- orthorhombic TiSi2 (titanium disilicide) (Cmcm), I bound to the Ti vacancy, I next to 10 Si and 3 Ti, one Si atom moved from its own site to a site of Ti: r²SCAN (remark: rough, from a coarse k-mesh) trace of the relaxation volume tensor 18.7 Å3
- zincblende gallium(III) phosphide (F-43m), nearest-neighbor V_{Ga}–Hf_{Ga} pair, in the lowest form on its migration path: HSE (remark: a rival form or path lies close; not checked against measurements) V_rel (q = -2, E_F = VBM) -6.6 Å3, relaxation volume ΔV_rel of the -2 charge state, Fermi energy at the conduction band edge -0.2 Å3
- diamond cubic elemental silicon (Fd-3m), nearest-neighbor V_{Si}–Ga_{Si} pair, in its lowest form at each charge: r²SCAN (remark: the spin is unsure) V_rel (q = -1, E_F = VBM) -7.9 Å3, relaxation volume ΔV_rel of the -1 charge state, Fermi energy at the conduction band edge -5.1 Å3, rate of change of the formation energy with equibiaxial tensile strain in (001), charge -1, Fermi level at the top of the valence band 61 meV/%, strain derivative of the defect formation energy for uniaxial stress along [110] (tensile strain positive), charge state -1, E_F at the VBM, minimum over defect orientations 7 meV/%, upper limit over orientations of the formation energy vs. tensile strain slope, uniaxial stress along [110], charge -1, Fermi energy at the valence band edge 50 meV/%
- zincblende gallium(III) antimonide, nearest-neighbor H_{i}–Be_{Ga} pair, in its lowest form at each charge: r²SCAN (remark: not checked against measurements) relaxation volume in charge state 0 -1.7 Å3, dE_f/dε for biaxial strain in the (001) plane, tension positive, q = 0 6 meV/%, rate of change of the formation energy with uniaxial-stress tensile strain along [110], q = 0, lowest value over orientations -4 meV/%, dE_f/dε for uniaxial stress ∥ [110] (ε > 0 in tension, q = 0, max. over orientations) 10 meV/%